{"compound": "LaNiRhSi2", "space_group": "P4/nmm", "method": "r2SCAN", "CIE L*": 74, "redness (a*)": -4, "CIELAB b*": -1, "metric chroma C*ab": 4}